With HSE, we obtain for scandium on the hafnium site next to tantalum on the hafnium site (Sc(Hf)–Ta(Hf)) in monoclinic HfO2 (charge -1, spin 1/2, about C1 symmetry, nucleus: Sc with 7 O at 2.06 to 2.34 Å, part of the defect, 3.25 Å from the atom with the most spin) a spin density integrated over the atom's Voronoi cell of 0.002 electrons and an atomic d spin population ρ_d (PAW sphere) of 0.001 electrons.

With PBEsol on HSE06 geometries, we obtain for vanadium on the silicon site in beta-Si3N4 (charge -2, spin 3/2, about Cs symmetry, nucleus: Si with 4 N at 1.66 to 1.75 Å, 3.18 Å from the atom with the most spin, mean of 2 alike) a spin density integrated over the atom's Voronoi cell of 0.014 electrons.

With DD-PBE0 on HSE06 geometries, we obtain for lithium on the aluminum site next to titanium on the aluminum site (Li(Al)–Ti(Al)) in wurtzite AlN (charge -2, spin 1/2, about Cs symmetry, nucleus: Ti with 4 N at 1.86 to 2.16 Å, part of the defect and with the most spin) a spin density integrated over the atom's Voronoi cell of 0.879 electrons.

Calculations on titanium on the lanthanum site (Ti(La)) in hexagonal La2O3 (P-3m1) (charge 0, spin 1/2, about Cs symmetry, nucleus: La with 7 O at 2.37 to 2.79 Å, 3.95 Å from the atom with the most spin, mean of 2 alike) with r²SCAN on HSE06 geometries yield a spin density integrated over the atom's Voronoi cell of 0.005 electrons.

With PBEsol on HSE06 geometries, we obtain for carbon on the oxygen site next to yttrium on the aluminum site (C(O)–Y(Al)) in corundum (Al2O3) (charge +3, spin 1/2, about C1 symmetry, nucleus: Y with 9 O at 2.01 to 3.01 Å and 1 C at 2.31 Å, part of the defect, 2.31 Å from the atom with the most spin) a spin density integrated over the atom's Voronoi cell of 0.042 electrons.

Calculations on boron on the silicon site next to phosphorus on the silicon site (B(Si)–P(Si)) in hafnon (HfSiO4) (charge -1, spin 1/2, about C1 symmetry, nucleus: Si with 4 O at 1.62 to 1.63 Å, 5.49 Å from the atom with the most spin) with PBEsol on HSE06 geometries (remark: this charge is never the stable one) yield a spin density integrated over the atom's Voronoi cell of 0.001 electrons.

With PBEsol on HSE06 geometries, we obtain for magnesium on the hafnium site next to tantalum on the hafnium site (Mg(Hf)–Ta(Hf)) in ZrHfO4 (Pc) (polar orthorhombic phase, Hf and Zr in alternate (001) planes, charge 0, spin 1/2, about C1 symmetry, nucleus: Hf with 7 O at 2.02 to 2.27 Å, 2.27 Å from the atom with the most spin) a spin density integrated over the atom's Voronoi cell of -0.010 electrons.

Calculations on aluminum on the silicon site next to aluminum on the silicon site (Al(Si)–Al(Si)) in 3C-SiC (3C polytype, charge -1, spin 1/2, about C2v symmetry, nucleus: Si with 4 C at 1.85 to 1.89 Å, 3.57 Å from the atom with the most spin, mean of 4 alike) with HSE yield a spin density integrated over the atom's Voronoi cell of -0.002 electrons, an integrated s spin density inside the atomic PAW sphere of -0.001 electrons, a local p-channel spin population (PAW-sphere projection) of -0.002 electrons and an atomic d spin population ρ_d (PAW sphere) of 0.002 electrons.

With HSE, we obtain for ruthenium on the titanium site (Ru(Ti)) in rutile TiO2 (P4_2/mnm) (charge 0, spin 1, about D2h symmetry, nucleus: Ru with 6 O at 1.94 to 2.00 Å, part of the defect and with the most spin) a spin density integrated over the atom's Voronoi cell of 1.513 electrons, an integrated s spin density inside the atomic PAW sphere of 0.006 electrons, a local p-channel spin population (PAW-sphere projection) of 0.005 electrons, an atomic d spin population ρ_d (PAW sphere) of 1.482 electrons and a N_f↑ − N_f↓ in the atom's PAW sphere of 0.001 electrons.

Calculations on silicon on the gallium site next to a missing gallium atom (Si(Ga)–V(Ga)) in zincblende GaP (charge -1, spin 1/2, about C1 symmetry, nucleus: Ga with 4 P at 2.35 to 2.38 Å, 2.35 Å from the atom with the most spin) with HSE yield a spin density integrated over the atom's Voronoi cell of 0.009 electrons, an integrated s spin density inside the atomic PAW sphere of -0.003 electrons, a local p-channel spin population (PAW-sphere projection) of -0.002 electrons and an atomic d spin population ρ_d (PAW sphere) of 0.010 electrons.

With DD-PBE0 on HSE06 geometries, we obtain for a gallium-on-arsenic antisite next to silicon on the arsenic site (Ga(As)–Si(As)) in ZB GaAs (charge 0, spin 1/2, about C1 symmetry, nucleus: Ga with 3 As at 2.43 to 2.47 Å and 1 Ga at 2.52 Å, 2.52 Å from the atom with the most spin) (remark: sensitive to the k-mesh) a spin density integrated over the atom's Voronoi cell of 0.131 electrons.

With r²SCAN on HSE06 geometries, we obtain for Ge on Si's site next to S on Si's site in diamond cubic Si (Fd-3m) (charge +1, spin 1/2, about C3v symmetry, nucleus: Si with 1 S at 2.34 Å and 3 Si at 2.34 to 2.37 Å, 4.19 Å from the atom with the most spin, mean of 3 alike) a spin density integrated over the atom's Voronoi cell of 0.044 electrons.

Calculations on an indium-vacancy complex (In(Ge)–V(Ge)) in diamond-cubic Ge (at the measured lattice, charge 0, spin 1/2, about C2h symmetry, nucleus: In with 6 Ge at 2.87 to 2.90 Å, part of the defect, 2.87 Å from the atom with the most spin) with PBEsol on HSE06 geometries (remark: probably depends on the cell's size; sensitive to the k-mesh) yield a spin density integrated over the atom's Voronoi cell of 0.009 electrons.

Calculations on Mg on C's site next to O on C's site in C (Fd-3m) (charge +2, spin 1, about C3v symmetry, nucleus: C with 3 C at 1.48 to 1.49 Å and 1 Mg at 1.87 Å, with the most spin, mean of 3 alike) with r²SCAN on HSE06 geometries yield a spin density integrated over the atom's Voronoi cell of 0.377 electrons.

With HSE, we obtain for Pt on Sn's site in rutile SnO2 (P42/mnm) (charge +1, spin 1/2, about D2h symmetry, nucleus: Pt with 6 O at 1.94 to 2.00 Å, part of the defect and with the most spin) a spin density integrated over the atom's Voronoi cell of 0.446 electrons, an integrated s spin density inside the atomic PAW sphere of 0.002 electrons, a local p-channel spin population (PAW-sphere projection) of 0.001 electrons and an atomic d spin population ρ_d (PAW sphere) of 0.441 electrons.

Calculations on platinum on the gallium site (Pt(Ga)) in β-Ga2O3 (C2/m) (charge 0, spin 1/2, on the Ga site with 6 O at a mean 2.00 Å, about C1 symmetry, nucleus: Pt with 6 O at 2.01 to 2.29 Å, part of the defect and with the most spin) with HSE yield a spin density integrated over the atom's Voronoi cell of 0.634 electrons, an integrated s spin density inside the atomic PAW sphere of 0.011 electrons, a local p-channel spin population (PAW-sphere projection) of 0.001 electrons and an atomic d spin population ρ_d (PAW sphere) of 0.621 electrons.

With r²SCAN on HSE06 geometries, we obtain for niobium on the zirconium site next to yttrium on the zirconium site (Nb(Zr)–Y(Zr)) in monoclinic ZrO2 (charge -1, spin 1/2, about C1 symmetry, nucleus: Zr with 7 O at 2.05 to 2.28 Å, 3.42 Å from the atom with the most spin) a spin density integrated over the atom's Voronoi cell of 0.011 electrons.

Calculations on germanium on the yttrium site (Ge(Y)) in cubic Y2O3 (charge 0, spin 1/2, on the Y site with 6 O at a mean 2.28 Å, about C3 symmetry, nucleus: Y with 6 O at 2.26 to 2.31 Å, 5.17 Å from the atom with the most spin, mean of 3 alike) with PBEsol on HSE06 geometries (remark: this charge is never the stable one) yield a spin density integrated over the atom's Voronoi cell of 0.001 electrons.